Computed values

LaSn2 (Cmmm, No. 65); the bands' velocities (r2SCAN, with PBEsol's spin-orbit correction); plasma energy in r2SCAN, with any correction for spin-orbit coupling 3.92 eV
Hf4C3N (R-3m, No. 166); the bands' velocities (r2SCAN, with PBEsol's spin-orbit correction); plasma energy in r2SCAN, with any correction for spin-orbit coupling 4.67 eV
Lu2CoGe6 (Amm2); the bands' velocities (r2SCAN, with PBEsol's spin-orbit correction); plasma energy in r2SCAN, with any correction for spin-orbit coupling 3.96 eV
Ba2SrIr (Immm, No. 71); the bands' velocities (r2SCAN, with PBEsol's spin-orbit correction); plasma energy in r2SCAN, with any correction for spin-orbit coupling 2.11 eV
AuCu3-type YPt3; the bands' velocities (r2SCAN, with PBEsol's spin-orbit correction); plasma energy in r2SCAN, with any correction for spin-orbit coupling 4.57 eV
La2Rh2Sn (C2/c, No. 15); the bands' velocities (r2SCAN, with PBEsol's spin-orbit correction); plasma energy in r2SCAN, with any correction for spin-orbit coupling 2.32 eV
TaReSi (P-62m, No. 189); the bands' velocities (r2SCAN, with PBEsol's spin-orbit correction); plasma energy in r2SCAN, with any correction for spin-orbit coupling 2.75 eV
Hf5Al2C3 (R-3m, No. 166); the bands' velocities (r2SCAN, with PBEsol's spin-orbit correction); plasma energy in r2SCAN, with any correction for spin-orbit coupling 3.76 eV
La4GeTe3 (Cmmm, No. 65); the bands' velocities (r2SCAN, with PBEsol's spin-orbit correction); plasma energy in r2SCAN, with any correction for spin-orbit coupling 3.07 eV
Nb2WSi2 (P4/mbm, No. 127), spin-orbit: if heavy; the bands' velocities (r2SCAN, with PBEsol's spin-orbit correction); plasma energy in r2SCAN, with any correction for spin-orbit coupling 3.93 eV
HfIr2 (Cmmm, No. 65), spin-orbit: if heavy; the bands' velocities (r2SCAN, with PBEsol's spin-orbit correction); plasma energy in r2SCAN, with any correction for spin-orbit coupling 4.80 eV
ScHfMo4 (F-43m), spin-orbit: if heavy; the bands' velocities (r2SCAN, with PBEsol's spin-orbit correction); plasma energy in r2SCAN, with any correction for spin-orbit coupling 5.04 eV
WRu4Ga3 (Im-3m), spin-orbit: if heavy; the bands' velocities (r2SCAN, with PBEsol's spin-orbit correction); plasma energy in r2SCAN, with any correction for spin-orbit coupling 4.15 eV
Pt2Te3 (R-3m, No. 166); the bands' velocities (r2SCAN, with PBEsol's spin-orbit correction); plasma energy in r2SCAN, with any correction for spin-orbit coupling 2.91 eV
Sr2Pt3 (Cmce, No. 64); the bands' velocities (r2SCAN, with PBEsol's spin-orbit correction); plasma energy in r2SCAN, with any correction for spin-orbit coupling 2.90 eV
delta-HfN; the bands' velocities (r2SCAN, with PBEsol's spin-orbit correction); plasma energy in r2SCAN, with any correction for spin-orbit coupling 9.17 eV
Y4ThN4 (I4/m, No. 87); the bands' velocities (r2SCAN, with PBEsol's spin-orbit correction); plasma energy in r2SCAN, with any correction for spin-orbit coupling 3.48 eV
orthorhombic PtGe; the bands' velocities (r2SCAN, with PBEsol's spin-orbit correction); plasma energy in r2SCAN, with any correction for spin-orbit coupling 4.25 eV
Sn2S3 (P-3m1, No. 164); the bands' velocities (r2SCAN, with PBEsol's spin-orbit correction); plasma energy in r2SCAN, with any correction for spin-orbit coupling 1.81 eV
Ge5Te6 (R-3m); the bands' velocities (r2SCAN, with PBEsol's spin-orbit correction); plasma energy in r2SCAN, with any correction for spin-orbit coupling 2.81 eV
HfGe2 (Cmcm, No. 63); the bands' velocities (r2SCAN, with PBEsol's spin-orbit correction); plasma energy in r2SCAN, with any correction for spin-orbit coupling 3.58 eV
Y3Mg2Os (P4/mmm, No. 123), spin-orbit: if heavy; the bands' velocities (r2SCAN, with PBEsol's spin-orbit correction); plasma energy in r2SCAN, with any correction for spin-orbit coupling 3.05 eV
Zr6Tc5Au (Immm, No. 71); the bands' velocities (r2SCAN, with PBEsol's spin-orbit correction); plasma energy in r2SCAN, with any correction for spin-orbit coupling 4.19 eV
TaW3 (Fm-3m, No. 225); the bands' velocities (r2SCAN, with PBEsol's spin-orbit correction); plasma energy in r2SCAN, with any correction for spin-orbit coupling 6.60 eV
TiTaTc2 (Fm-3m, No. 225); the bands' velocities (r2SCAN, with PBEsol's spin-orbit correction); plasma energy in r2SCAN, with any correction for spin-orbit coupling 6.25 eV
MAX-phase Hf2AlC; the bands' velocities (r2SCAN, with PBEsol's spin-orbit correction); plasma energy in r2SCAN, with any correction for spin-orbit coupling 4.22 eV
Hf3SiN2 (P63/mmc, No. 194), spin-orbit: if heavy; the bands' velocities (r2SCAN, with PBEsol's spin-orbit correction); plasma energy in r2SCAN, with any correction for spin-orbit coupling 4.26 eV
Ta4GeC2 (Cmcm); the bands' velocities (r2SCAN, with PBEsol's spin-orbit correction); plasma energy in r2SCAN, with any correction for spin-orbit coupling 3.00 eV
Zr4Ir (I4/m); the bands' velocities (r2SCAN, with PBEsol's spin-orbit correction); plasma energy in r2SCAN, with any correction for spin-orbit coupling 4.02 eV
InSnSb (P3m1, No. 156); the bands' velocities (r2SCAN, with PBEsol's spin-orbit correction); plasma energy in r2SCAN, with any correction for spin-orbit coupling 5.91 eV
YHf3N4 (Cmmm), spin-orbit: if heavy; the bands' velocities (r2SCAN, with PBEsol's spin-orbit correction); plasma energy in r2SCAN, with any correction for spin-orbit coupling 7.19 eV
OsB (P-6m2); the bands' velocities (r2SCAN, with PBEsol's spin-orbit correction); plasma energy in r2SCAN, with any correction for spin-orbit coupling 6.51 eV